With r2SCAN shifted to the HSE06 gap, we obtain for Na4PbGe2S6 (#5) a refractive index at long wavelengths of 2.30, an electronic permittivity of 5.29, a refractive index at 589 nm of 2.44, a birefringence at long wavelengths of 0.074, a birefringence at 589 nm of 0.062 and a Abbe number of 11.

With r2SCAN shifted to the HSE06 gap, we obtain for Na2CuPS4 (#82) a refractive index at long wavelengths of 2.21, an electronic permittivity of 4.88, a refractive index at 589 nm of 2.32, a birefringence at long wavelengths of 0.088, a birefringence at 589 nm of 0.099 and a Abbe number of 15.

Calculations on C17H14O3S2 (#2) with r2SCAN+rVV10 shifted to the HSE06 gap yield a refractive index at long wavelengths of 1.90, an electronic permittivity of 3.61, a refractive index at 589 nm of 1.98, a birefringence at long wavelengths of 0.331, a birefringence at 589 nm of 0.416 and a Abbe number of 14.

With r2SCAN+rVV10 shifted to the HSE06 gap, we obtain for Tl2TeOF4 (#63) a refractive index at long wavelengths of 1.92, an electronic permittivity of 3.68, a refractive index at 589 nm of 1.97, a birefringence at long wavelengths of 0.031, a birefringence at 589 nm of 0.038 and a Abbe number of 25.

Calculations on fresnoite-type Ba2TiGe2O8 (#100) with r2SCAN shifted to the HSE06 gap yield a refractive index at long wavelengths of 1.79, an electronic permittivity of 3.22, a refractive index at 589 nm of 1.82, a birefringence at long wavelengths of 0.071, a birefringence at 589 nm of 0.073 and a Abbe number of 43.

With r2SCAN shifted to the HSE06 gap with spin–orbit coupling, we obtain for Cs2PoOF4 (#63) a refractive index at long wavelengths of 1.62, an electronic permittivity of 2.62, a refractive index at 589 nm of 1.64, a birefringence at long wavelengths of 0.032, a birefringence at 589 nm of 0.036 and a Abbe number of 43.

Calculations on Cs4YAc3O8 (cesium yttrium actinium oxide) (#166) with r2SCAN shifted to the HSE06 gap yield a refractive index at long wavelengths of 1.89, an electronic permittivity of 3.59, a refractive index at 589 nm of 1.93, a birefringence at long wavelengths of 0.045, a birefringence at 589 nm of 0.049 and a Abbe number of 35.

With r2SCAN+rVV10 shifted to the HSE06 gap, we obtain for Na5IBr4 (I4/mmm) a refractive index at long wavelengths of 1.73, an electronic permittivity of 2.98, a refractive index at 589 nm of 1.76, a birefringence at long wavelengths of 0.002, a birefringence at 589 nm of 0.002 and a Abbe number of 33.